hafnium zirconate (HfZrO4) in Pc, complex of Al incorporated on the Zr sublattice and the H interstitial, polar orthorhombic phase, Hf and Zr in alternate (001) planes, charge -2, C1 symmetry, local vibrational mode: the 3rd highest of 3 / r²SCAN / H→D isotope shift of the defect's harmonic vibrational frequency: -289.7 cm^-1 / H/D wavenumber ratio in the harmonic approximation on deuteration of the defect: 1.355 / Δω_harm (¹⁶O → ¹⁸O at an O site 2.28 Å from the defect H): -2.0 cm^-1
zinc-blende gallium monophosphide in F-43m, complex of O incorporated on the P sublattice and Zn incorporated on the Ga sublattice, charge 0, C3v symmetry, local vibrational mode: the 2nd highest of 2, in a phonon gap / r²SCAN (remark: its lab check passed, but had no case like this) / change in harmonic vibrational frequency upon ¹⁸O labeling of the ¹⁶O atom of the defect: -10.1 cm^-1
hafnium(IV) silicate (HfSiO4) in I4_1/amd, complex of Y incorporated on the Hf sublattice and the H interstitial, charge 0, C1 symmetry, local vibrational mode: the 4th highest of 4, a bend or wag of H across its bond to O, in a phonon gap / r²SCAN (remark: its lab check passed, but had no case like this) / Δω_harm (¹⁶O → ¹⁸O at an O site 0.99 Å from the defect H): -14.0 cm^-1
beta-gallia, complex of the H interstitial and a native O interstitial, charge -1, C1 but nearly Cs symmetry, local vibrational mode: the 4th highest of 5 / r²SCAN (remark: its lab check passed, but had no case like this) / change in harmonic vibrational frequency upon ¹⁸O labeling of the ¹⁶O atom of the defect: -7.1 cm^-1